First-principles data

FeNiSb2S2 (Pm), neutral Fe vacancy, 24-atom cell / PBE / density of states N(E) averaged over approximately E_F ± 0.4 eV 0.521 states/eV per atom / spin polarisation of the electronic states near the Fermi level -1.70 % / M_tot per cell 0.180 μ_B / highest spin moment of any atom 0.089 μ_B
Hf4Tl2Sn (Cmmm) / PBEsol / density of states N(E) averaged over approximately E_F ± 0.4 eV 0.441 states/eV per atom / Hf4Tl3–Hf4Sn3 mixing energy (P6/mmm endmembers as reference) -14.50 meV/atom